Computed values

1. U2Ni2In in No. 127: hybrid DFT (HSE06) mean density of states in a window of roughly ±0.4 eV centred on EF 0.528 states/eV per atom, maximum atom-resolved spin moment 1.914 Bohr magnetons
2. TiWN(110) slab in No. 109, t_film = 7.4 Å: DFT (r2SCAN) surface energy γ 3.09 J m⁻²